{"formula": "wurtzite AlN", "sg": "P63mc", "case": "P on Al's site, in its lowest form at each charge", "xc": "hybrid DFT (HSE06)", "remark": "not checked against measurements", "change in formation energy at a hydrostatic volume change of -1.5% (charge +2, Fermi level at the valence band top) [meV]": -85, "change in formation energy at a hydrostatic volume change of +1.5% (charge +2, Fermi level at the valence band top) [meV]": 83, "change in formation energy at -2% biaxial strain in the (001) plane (charge +2, Fermi level at the valence band top) [meV]": -543, "change in formation energy at +2% biaxial strain in the (001) plane (charge +2, Fermi level at the valence band top) [meV]": 538, "change in formation energy at -1% strain under uniaxial stress along [100] in the most favourable orientation (charge +2, Fermi level at the valence band top) [meV]": -104, "change in formation energy at +1% strain under uniaxial stress along [100] in the most favourable orientation (charge +2, Fermi level at the valence band top) [meV]": 101}
{"formula": "zinc blende GaP", "case": "vacancy-hydrogen pair (V_{P}–H_{i}), ground-state structure at each charge state q", "xc": "hybrid DFT (HSE06)", "remark": "not checked against measurements", "change in formation energy at a hydrostatic volume change of -1.5% (charge 0) [meV]": -107, "change in formation energy at a hydrostatic volume change of +1.5% (charge 0) [meV]": 93, "change in formation energy at -2% biaxial strain in the (001) plane in the most favourable orientation (charge 0) [meV]": -540, "change in formation energy at +2% biaxial strain in the (001) plane in the most favourable orientation (charge 0) [meV]": -32, "change in formation energy at -1% strain under uniaxial stress along [110] in the most favourable orientation (charge 0) [meV]": -141, "change in formation energy at +1% strain under uniaxial stress along [110] in the most favourable orientation (charge 0) [meV]": -10}
{"formula": "bixbyite In2O3", "sg": "Ia-3", "case": "aluminum on the indium site (AlIn), ground-state structure at each charge state q", "xc": "hybrid DFT (HSE06)", "remark": "the supercell may bias an open shell's anisotropy; not checked against measurements", "change in formation energy at a hydrostatic volume change of -1.5% (charge +1, Fermi level at the valence band top) [meV]": -164, "change in formation energy at a hydrostatic volume change of +1.5% (charge +1, Fermi level at the valence band top) [meV]": 156, "change in formation energy at -2% biaxial strain in the (001) plane in the most favourable orientation (charge +1, Fermi level at the valence band top) [meV]": -251, "change in formation energy at +2% biaxial strain in the (001) plane in the most favourable orientation (charge +1, Fermi level at the valence band top) [meV]": 215, "change in formation energy at -1% strain under uniaxial stress along [110] in the most favourable orientation (charge +1, Fermi level at the valence band top) [meV]": -70, "change in formation energy at +1% strain under uniaxial stress along [110] in the most favourable orientation (charge +1, Fermi level at the valence band top) [meV]": 22}
{"formula": "L12 Al3Sc", "case": "nickel on the aluminum site (NiAl)", "xc": "DFT (PBEsol)", "remark": "not checked against measurements", "change in formation energy at a hydrostatic volume change of -1.5% [meV]": -53, "change in formation energy at a hydrostatic volume change of +1.5% [meV]": 51, "change in formation energy at -2% biaxial strain in the (001) plane in the most favourable orientation [meV]": -144, "change in formation energy at +2% biaxial strain in the (001) plane in the most favourable orientation [meV]": 55, "change in formation energy at -1% strain under uniaxial stress along [100] in the most favourable orientation [meV]": -43, "change in formation energy at +1% strain under uniaxial stress along [100] in the most favourable orientation [meV]": 12}
{"formula": "HfO2", "sg": "Pca21", "case": "silicon on the hafnium site (SiHf), ground-state structure at each charge state q", "xc": "hybrid DFT (HSE06)", "remark": "the supercell may bias an open shell's anisotropy; not checked against measurements", "change in formation energy at a hydrostatic volume change of -1.5% (charge -1, Fermi level at the valence band top) [meV]": 61, "change in formation energy at a hydrostatic volume change of +1.5% (charge -1, Fermi level at the valence band top) [meV]": -70, "change in formation energy at -2% biaxial strain in the (001) plane (charge -1, Fermi level at the valence band top) [meV]": 45, "change in formation energy at +2% biaxial strain in the (001) plane (charge -1, Fermi level at the valence band top) [meV]": -185, "change in formation energy at -1% strain under uniaxial stress along [100] (charge -1, Fermi level at the valence band top) [meV]": -2, "change in formation energy at +1% strain under uniaxial stress along [100] (charge -1, Fermi level at the valence band top) [meV]": -5}
{"formula": "zircon-type HfSiO4", "case": "titanium on the hafnium site (TiHf), ground-state structure at each charge state q", "xc": "hybrid DFT (HSE06)", "remark": "the supercell may bias an open shell's anisotropy; not checked against measurements", "change in formation energy at a hydrostatic volume change of -1.5% (charge -2, Fermi level at the valence band top) [meV]": 140, "change in formation energy at a hydrostatic volume change of +1.5% (charge -2, Fermi level at the valence band top) [meV]": -155, "change in formation energy at -2% biaxial strain in the (001) plane (charge -2, Fermi level at the valence band top) [meV]": 154, "change in formation energy at +2% biaxial strain in the (001) plane (charge -2, Fermi level at the valence band top) [meV]": -247, "change in formation energy at -1% strain under uniaxial stress along [100] in the most favourable orientation (charge -2, Fermi level at the valence band top) [meV]": 23, "change in formation energy at +1% strain under uniaxial stress along [100] in the most favourable orientation (charge -2, Fermi level at the valence band top) [meV]": -69}
{"formula": "face-centered cubic Co", "case": "chromium on a lattice site (CrCo)", "xc": "RPBE", "remark": "this method missed its lab check", "change in formation energy at a hydrostatic volume change of -1.5% [meV]": 11, "change in formation energy at a hydrostatic volume change of +1.5% [meV]": -12, "change in formation energy at -2% biaxial strain in the (111) plane [meV]": 22, "change in formation energy at +2% biaxial strain in the (111) plane [meV]": -21, "change in formation energy at -1% strain under uniaxial stress along [100] [meV]": 2, "change in formation energy at +1% strain under uniaxial stress along [100] [meV]": -2}
{"formula": "bixbyite Y2O3", "case": "oxygen self-interstitial (O_{i}), ground-state structure at each charge state q", "xc": "hybrid DFT (HSE06)", "remark": "not checked against measurements", "change in formation energy at a hydrostatic volume change of -1.5% (charge -2, Fermi level at the valence band top) [meV]": 158, "change in formation energy at a hydrostatic volume change of +1.5% (charge -2, Fermi level at the valence band top) [meV]": -156, "change in formation energy at -2% biaxial strain in the (001) plane in the most favourable orientation (charge -2, Fermi level at the valence band top) [meV]": 177, "change in formation energy at +2% biaxial strain in the (001) plane in the most favourable orientation (charge -2, Fermi level at the valence band top) [meV]": -297, "change in formation energy at -1% strain under uniaxial stress along [110] in the most favourable orientation (charge -2, Fermi level at the valence band top) [meV]": 20, "change in formation energy at +1% strain under uniaxial stress along [110] in the most favourable orientation (charge -2, Fermi level at the valence band top) [meV]": -71}
{"formula": "Nb", "sg": "Im-3m", "case": "tin on a lattice site (SnNb)", "xc": "DFT (PBEsol)", "remark": "this method makes the host too soft in shear; this method missed its lab check", "change in formation energy at a hydrostatic volume change of -1.5% [meV]": 48, "change in formation energy at a hydrostatic volume change of +1.5% [meV]": -48, "change in formation energy at -2% biaxial strain in the (110) plane [meV]": 54, "change in formation energy at +2% biaxial strain in the (110) plane [meV]": 4, "change in formation energy at -1% strain under uniaxial stress along [100] [meV]": 9, "change in formation energy at +1% strain under uniaxial stress along [100] [meV]": -11}
{"formula": "argutite (GeO2)", "case": "germanium–oxygen divacancy (VGe–VO), ground-state structure at each charge state q", "xc": "hybrid DFT (HSE06)", "remark": "not checked against measurements", "change in formation energy at a hydrostatic volume change of -1.5% (charge -2, Fermi level at the valence band top) [meV]": 147, "change in formation energy at a hydrostatic volume change of +1.5% (charge -2, Fermi level at the valence band top) [meV]": -170, "change in formation energy at -2% biaxial strain in the (001) plane (charge -2, Fermi level at the valence band top) [meV]": 362, "change in formation energy at +2% biaxial strain in the (001) plane (charge -2, Fermi level at the valence band top) [meV]": -480, "change in formation energy at -1% strain under uniaxial stress along [100] in the most favourable orientation (charge -2, Fermi level at the valence band top) [meV]": 67, "change in formation energy at +1% strain under uniaxial stress along [100] in the most favourable orientation (charge -2, Fermi level at the valence band top) [meV]": -53}
{"formula": "alpha-quartz SiO2", "sg": "P3221", "case": "arsenic-oxygen pair (As_{Si}–O_{i}), ground-state structure at each charge state q", "xc": "hybrid DFT (HSE06)", "remark": "the supercell may bias an open shell's anisotropy; not checked against measurements", "change in formation energy at a hydrostatic volume change of -1.5% (charge 0) [meV]": 40, "change in formation energy at a hydrostatic volume change of +1.5% (charge 0) [meV]": -33, "change in formation energy at -2% biaxial strain in the (001) plane (charge 0) [meV]": 95, "change in formation energy at +2% biaxial strain in the (001) plane (charge 0) [meV]": -47, "change in formation energy at -1% strain under uniaxial stress along [100] in the most favourable orientation (charge 0) [meV]": 9, "change in formation energy at +1% strain under uniaxial stress along [100] in the most favourable orientation (charge 0) [meV]": -23}
{"formula": "Si-I", "case": "boron-chromium pair (B_{Si}–Cr_{i}), ground-state structure at each charge state q", "xc": "hybrid DFT (HSE06)", "change in formation energy at a hydrostatic volume change of -1.5% (charge 0) [meV]": -80, "change in formation energy at a hydrostatic volume change of +1.5% (charge 0) [meV]": 76, "change in formation energy at -2% biaxial strain in the (001) plane in the most favourable orientation (charge 0) [meV]": -139, "change in formation energy at +2% biaxial strain in the (001) plane in the most favourable orientation (charge 0) [meV]": 123, "change in formation energy at -1% strain under uniaxial stress along [110] in the most favourable orientation (charge 0) [meV]": -41, "change in formation energy at +1% strain under uniaxial stress along [110] in the most favourable orientation (charge 0) [meV]": 20}
{"formula": "3C-SiC", "sg": "F-43m", "case": "oxygen-oxygen pair (OC–OC), ground-state structure at each charge state q", "xc": "hybrid DFT (HSE06)", "remark": "the pair may not be bound; not checked against measurements", "change in formation energy at a hydrostatic volume change of -1.5% (charge +4, Fermi level at the valence band top) [meV]": -11, "change in formation energy at a hydrostatic volume change of +1.5% (charge +4, Fermi level at the valence band top) [meV]": 2, "change in formation energy at -2% biaxial strain in the (001) plane in the most favourable orientation (charge +4, Fermi level at the valence band top) [meV]": 266, "change in formation energy at +2% biaxial strain in the (001) plane in the most favourable orientation (charge +4, Fermi level at the valence band top) [meV]": 534, "change in formation energy at -1% strain under uniaxial stress along [110] in the most favourable orientation (charge +4, Fermi level at the valence band top) [meV]": 249, "change in formation energy at +1% strain under uniaxial stress along [110] in the most favourable orientation (charge +4, Fermi level at the valence band top) [meV]": 116}
{"formula": "corundum (Al2O3)", "case": "mercury on the aluminum site (HgAl), ground-state structure at each charge state q", "xc": "hybrid DFT (HSE06)", "remark": "not checked against measurements", "change in formation energy at a hydrostatic volume change of -1.5% (charge -1, Fermi level at the valence band top) [meV]": 348, "change in formation energy at a hydrostatic volume change of +1.5% (charge -1, Fermi level at the valence band top) [meV]": -340, "change in formation energy at -2% biaxial strain in the (001) plane (charge -1, Fermi level at the valence band top) [meV]": 842, "change in formation energy at +2% biaxial strain in the (001) plane (charge -1, Fermi level at the valence band top) [meV]": -1008, "change in formation energy at -1% strain under uniaxial stress along [100] in the most favourable orientation (charge -1, Fermi level at the valence band top) [meV]": 142, "change in formation energy at +1% strain under uniaxial stress along [100] in the most favourable orientation (charge -1, Fermi level at the valence band top) [meV]": -183}
{"formula": "α-Ti", "sg": "P63/mmc", "case": "Pt on Ti's site", "xc": "DFT (PBEsol)", "remark": "this method missed its lab check", "change in formation energy at a hydrostatic volume change of -1.5% [meV]": -46, "change in formation energy at a hydrostatic volume change of +1.5% [meV]": 47, "change in formation energy at -2% biaxial strain in the (001) plane [meV]": -87, "change in formation energy at +2% biaxial strain in the (001) plane [meV]": 68, "change in formation energy at -1% strain under uniaxial stress along [100] [meV]": -18, "change in formation energy at +1% strain under uniaxial stress along [100] [meV]": 6}
{"formula": "InGaZnO4", "sg": "P2/m", "case": "gallium-zinc pair (GaZn–ZnGa), cation-ordered structure, lowest-energy configuration for each charge state", "xc": "hybrid DFT (HSE06)", "remark": "the supercell may bias an open shell's anisotropy; not checked against measurements", "change in formation energy at a hydrostatic volume change of -1.5% (charge +1, Fermi level at the valence band top) [meV]": 64, "change in formation energy at a hydrostatic volume change of +1.5% (charge +1, Fermi level at the valence band top) [meV]": -69, "change in formation energy at -2% biaxial strain in the (001) plane (charge +1, Fermi level at the valence band top) [meV]": -131, "change in formation energy at +2% biaxial strain in the (001) plane (charge +1, Fermi level at the valence band top) [meV]": 89, "change in formation energy at -1% strain under uniaxial stress along [100] (charge +1, Fermi level at the valence band top) [meV]": -14, "change in formation energy at +1% strain under uniaxial stress along [100] (charge +1, Fermi level at the valence band top) [meV]": 12}
{"formula": "HfZrO4", "sg": "Pc", "case": "F on O's site next to W on Hf's site, an ordered alloy, in its lowest form at each charge", "xc": "hybrid DFT (HSE06)", "remark": "the supercell may bias an open shell's anisotropy; not checked against measurements", "change in formation energy at a hydrostatic volume change of -1.5% (charge +1, Fermi level at the valence band top) [meV]": -41, "change in formation energy at a hydrostatic volume change of +1.5% (charge +1, Fermi level at the valence band top) [meV]": 36, "change in formation energy at -2% biaxial strain in the (001) plane (charge +1, Fermi level at the valence band top) [meV]": -72, "change in formation energy at +2% biaxial strain in the (001) plane (charge +1, Fermi level at the valence band top) [meV]": 56, "change in formation energy at -1% strain under uniaxial stress along [100] (charge +1, Fermi level at the valence band top) [meV]": 1, "change in formation energy at +1% strain under uniaxial stress along [100] (charge +1, Fermi level at the valence band top) [meV]": -2}
{"formula": "CuAu-I ordered In0.5Ga0.5As", "case": "vacancy-hydrogen pair (V_{As}–H_{i}), alloy with ordered site occupancies, energetically preferred defect structure taken separately for each charge", "xc": "hybrid DFT (HSE06)", "remark": "not checked against measurements", "change in formation energy at a hydrostatic volume change of -1.5% (charge 0) [meV]": -62, "change in formation energy at a hydrostatic volume change of +1.5% (charge 0) [meV]": 49, "change in formation energy at -2% biaxial strain in the (001) plane (charge 0) [meV]": -252, "change in formation energy at +2% biaxial strain in the (001) plane (charge 0) [meV]": 161, "change in formation energy at -1% strain under uniaxial stress along [100] of the tetragonal cell in the most favourable orientation (charge 0) [meV]": -134, "change in formation energy at +1% strain under uniaxial stress along [100] of the tetragonal cell in the most favourable orientation (charge 0) [meV]": -40}
{"formula": "B2 RuAl", "sg": "Pm-3m", "case": "Cu on Ru's site", "xc": "DFT (PBEsol)", "remark": "not checked against measurements", "change in formation energy at a hydrostatic volume change of -1.5% [meV]": -17, "change in formation energy at a hydrostatic volume change of +1.5% [meV]": 12, "change in formation energy at -2% biaxial strain in the (001) plane [meV]": -41, "change in formation energy at +2% biaxial strain in the (001) plane [meV]": 6, "change in formation energy at -1% strain under uniaxial stress along [100] [meV]": -5, "change in formation energy at +1% strain under uniaxial stress along [100] [meV]": 2}
{"formula": "zinc blende Si0.5Ge0.5", "sg": "F-43m", "case": "iron interstitial defect (Fe_{i}), alloy with ordered site occupancies, energetically preferred defect structure taken separately for each charge", "xc": "hybrid DFT (HSE06)", "remark": "not checked against measurements", "change in formation energy at a hydrostatic volume change of -1.5% (charge 0) [meV]": 20, "change in formation energy at a hydrostatic volume change of +1.5% (charge 0) [meV]": -18, "change in formation energy at -2% biaxial strain in the (001) plane in the most favourable orientation (charge 0) [meV]": 34, "change in formation energy at +2% biaxial strain in the (001) plane in the most favourable orientation (charge 0) [meV]": -34, "change in formation energy at -1% strain under uniaxial stress along [110] in the most favourable orientation (charge 0) [meV]": 7, "change in formation energy at +1% strain under uniaxial stress along [110] in the most favourable orientation (charge 0) [meV]": -9}
{"formula": "monoclinic Ga2O3", "case": "carbon-nitrogen pair (CO–NO), ground-state structure at each charge state q", "xc": "hybrid DFT (HSE06)", "remark": "not checked against measurements", "change in formation energy at a hydrostatic volume change of -1.5% (charge -1, Fermi level at the valence band top) [meV]": 102, "change in formation energy at a hydrostatic volume change of +1.5% (charge -1, Fermi level at the valence band top) [meV]": -99, "change in formation energy at -2% biaxial strain in the (001) plane (charge -1, Fermi level at the valence band top) [meV]": 540, "change in formation energy at +2% biaxial strain in the (001) plane (charge -1, Fermi level at the valence band top) [meV]": -576, "change in formation energy at -1% strain under uniaxial stress along [100] (charge -1, Fermi level at the valence band top) [meV]": 81, "change in formation energy at +1% strain under uniaxial stress along [100] (charge -1, Fermi level at the valence band top) [meV]": -74}
{"formula": "m-ZrO2", "case": "gold on the zirconium site (AuZr), ground-state structure at each charge state q", "xc": "hybrid DFT (HSE06)", "remark": "not checked against measurements", "change in formation energy at a hydrostatic volume change of -1.5% (charge +1, Fermi level at the valence band top) [meV]": 0, "change in formation energy at a hydrostatic volume change of +1.5% (charge +1, Fermi level at the valence band top) [meV]": -12, "change in formation energy at -2% biaxial strain in the (001) plane (charge +1, Fermi level at the valence band top) [meV]": -295, "change in formation energy at +2% biaxial strain in the (001) plane (charge +1, Fermi level at the valence band top) [meV]": 168, "change in formation energy at -1% strain under uniaxial stress along [100] (charge +1, Fermi level at the valence band top) [meV]": -22, "change in formation energy at +1% strain under uniaxial stress along [100] (charge +1, Fermi level at the valence band top) [meV]": 21}
{"formula": "fluorite-type CoSi2", "case": "magnesium on the cobalt site (MgCo)", "xc": "DFT (PBEsol)", "remark": "not checked against measurements", "change in formation energy at a hydrostatic volume change of -1.5% [meV]": 266, "change in formation energy at a hydrostatic volume change of +1.5% [meV]": -266, "change in formation energy at -2% biaxial strain in the (001) plane [meV]": 132, "change in formation energy at +2% biaxial strain in the (001) plane [meV]": -412, "change in formation energy at -1% strain under uniaxial stress along [100] [meV]": 28, "change in formation energy at +1% strain under uniaxial stress along [100] [meV]": -58}
{"formula": "wurtzite GaN", "sg": "P63mc", "case": "P on N's site next to interstitial N, in its lowest form at each charge", "xc": "hybrid DFT (HSE06)", "remark": "not checked against measurements", "change in formation energy at a hydrostatic volume change of -1.5% (charge +1, Fermi level at the valence band top) [meV]": 342, "change in formation energy at a hydrostatic volume change of +1.5% (charge +1, Fermi level at the valence band top) [meV]": -334, "change in formation energy at -2% biaxial strain in the (001) plane (charge +1, Fermi level at the valence band top) [meV]": 869, "change in formation energy at +2% biaxial strain in the (001) plane (charge +1, Fermi level at the valence band top) [meV]": -785, "change in formation energy at -1% strain under uniaxial stress along [100] in the most favourable orientation (charge +1, Fermi level at the valence band top) [meV]": 121, "change in formation energy at +1% strain under uniaxial stress along [100] in the most favourable orientation (charge +1, Fermi level at the valence band top) [meV]": -174}